Simulation summary

crystal  space group  system  theory  remark  result
LaRhB  C2/m  -  DFT-r2SCAN  -  mean atomic volume 17.1 A^3/atom
Ba<sub>2</sub>Ag<sub>4</sub>O<sub>3</sub>  P6<sub>3</sub>/mmc  -  DFT-r2SCAN  -  ΔE<sub>f</sub> -1.16 eV per atom
V4CrGa3  P4/mmm  -  DFT-r2SCAN  -  K<sub>0</sub> 111 GPa
Nb5CuB3  P4/mbm  -  DFT-r2SCAN  -  mean atomic volume 13.0 A^3/atom
CsNi3Te4  P6/mmm  no spin  r²SCAN+rVV10  -  mean atomic volume 30.9 A^3/atom
CaLa<sub>2</sub>IrO<sub>6</sub>  P-1  -  DFT-r2SCAN  -  maximum atomic magnetic moment μ<sub>max</sub> 0.48 Bohr magnetons; saturation magnetisation μ_0M_s 0.00 T; energy of the lowest non-ferromagnetic order relative to the ferromagnetic state -2 meV per magnetic atom
Zn<sub>4</sub>Te<sub>3</sub>Se  P-43m  -  DFT-r2SCAN  -  crystallographic density D<sub>x</sub> 5.55 g cm⁻³; decomposition energy ΔE<sub>d</sub> (compound minus competing phases) 18 meV atom⁻¹; atomisation energy per atom 2.52 eV per atom
arsenic tritelluride (As<sub>2</sub>Te<sub>3</sub>)  P2<sub>1</sub>/c  -  r²SCAN+D4  -  modulus of elasticity in shear 11 GPa; Young's modulus of elasticity 28 GPa
Pb<sub>3</sub>TiO<sub>5</sub>  P2<sub>1</sub>  -  r²SCAN+rVV10  -  mean atomic volume 17.2 A^3/atom
CaBiO(PO<sub>4</sub>)  P2<sub>1</sub>/c  -  r²SCAN+rVV10  -  mean atomic volume 13.7 A^3/atom
Ge2SiP4  P2/m  -  r²SCAN+rVV10  -  mean atomic volume 22.4 A^3/atom
CsTlO2  I-42d  -  AFQMC on cohesion (with the RPA's size correction)  -  AFQMC cohesive energy 3.25 eV per atom; correlation share of E<sub>coh</sub> 61 %
Ag2SnTe3  P-3m1  -  r²SCAN+rVV10  -  ΔE<sub>f</sub> -0.05 eV per atom
SrCuMn<sub>2</sub>O<sub>5</sub>  P2<sub>1</sub>/m  -  r²SCAN+U  -  crystallographic density D<sub>x</sub> 5.54 g cm⁻³; decomposition energy ΔE<sub>d</sub> (compound minus competing phases) 60 meV atom⁻¹
K<sub>4</sub>HgP<sub>2</sub>  R-3m  -  r²SCAN+rVV10  -  K<sub>0</sub> 19 GPa
CuGeC  P3  -  DFT-r2SCAN  -  crystallographic density D<sub>x</sub> 5.36 g cm⁻³; decomposition energy ΔE<sub>d</sub> (compound minus competing phases) 75 meV atom⁻¹; atomisation energy per atom 5.05 eV per atom; electronic DOS g(E<sub>F</sub>) 0.13 per eV per atom
FeHgSn<sub>2</sub>  P-3m1  -  DFT-r2SCAN  the magnetic order is undecided  maximum atomic magnetic moment μ<sub>max</sub> 2.67 Bohr magnetons; saturation magnetisation μ_0M_s 0.00 T; absolute spin polarisation at the Fermi level 11 %; energy of the lowest non-ferromagnetic order relative to the ferromagnetic state -3 meV per magnetic atom
scacchite (manganese chloride)  R-3m  -  r²SCAN+U+rVV10  -  net spin moment 0.00 μ_B/atom
Cu<sub>3</sub>SiO<sub>5</sub>  C2  -  DFT-r2SCAN  -  mean atomic volume 11.7 A^3/atom
TiTa2AgZnSn2Ge  Cm  -  DFT-r2SCAN  -  crystallographic density D<sub>x</sub> 9.68 g cm⁻³; decomposition energy ΔE<sub>d</sub> (compound minus competing phases) 104 meV atom⁻¹; atomisation energy per atom 4.58 eV per atom; electronic DOS g(E<sub>F</sub>) 0.38 per eV per atom
CdZn<sub>4</sub>Te<sub>5</sub>  P2<sub>1</sub>  -  DFT-r2SCAN  -  ΔE<sub>f</sub> -0.56 eV per atom
Zn<sub>3</sub>CoTe<sub>5</sub>  P2<sub>1</sub>  -  r²SCAN+rVV10  -  crystallographic density D<sub>x</sub> 6.25 g cm⁻³; decomposition energy ΔE<sub>d</sub> (compound minus competing phases) 55 meV atom⁻¹; electronic DOS g(E<sub>F</sub>) 0.10 per eV per atom
Mn5PdPt4  P4/m  (310) surface  DFT-r2SCAN  -  work function 4.39 eV
Mn<sub>2</sub>Pd  Cmcm  -  DFT-r2SCAN  -  crystallographic density D<sub>x</sub> 8.09 g cm⁻³; decomposition energy ΔE<sub>d</sub> (compound minus competing phases) 3 meV atom⁻¹; atomisation energy per atom 3.88 eV per atom; electronic DOS g(E<sub>F</sub>) 0.47 per eV per atom
Sc<sub>7</sub>Si<sub>3</sub>  P6<sub>3</sub>mc  -  DFT-r2SCAN  -  computed bandgap 0.00 eV
SbB2O3F3  P1  -  DFT-HSE06  -  computed E<sub>g</sub>^dir 6.75 eV
FeCoRhSbAs4  P21/c  -  r²SCAN+rVV10  -  ΔE<sub>f</sub> -0.29 eV per atom
AlBN<sub>2</sub>  I-42d  -  DFT-r2SCAN  -  computed bandgap 3.49 eV
Ta3SiBi2  C2  -  r²SCAN+rVV10  -  crystallographic density D<sub>x</sub> 11.90 g cm⁻³; decomposition energy ΔE<sub>d</sub> (compound minus competing phases) 102 meV atom⁻¹; atomisation energy per atom 6.05 eV per atom; electronic DOS g(E<sub>F</sub>) 0.54 per eV per atom
V3Fe5Zn2  R-3m  -  DFT-r2SCAN  -  crystallographic density D<sub>x</sub> 7.38 g cm⁻³; decomposition energy ΔE<sub>d</sub> (compound minus competing phases) 120 meV atom⁻¹; atomisation energy per atom 4.03 eV per atom; electronic DOS g(E<sub>F</sub>) 1.02 per eV per atom
SnIrS4  P2/m  -  r²SCAN+rVV10  -  mean atomic volume 20.8 A^3/atom
Cs<sub>4</sub>(CN)Br<sub>3</sub>  R3m  -  diffusion Monte Carlo on cohesion (with LDA's fixed nodes)  -  diffusion Monte Carlo cohesive energy 3.72 eV per atom